Calculated properties

- Ge2Si (space group I4_1/amd, no. 141): LAK computed band gap 1.0 eV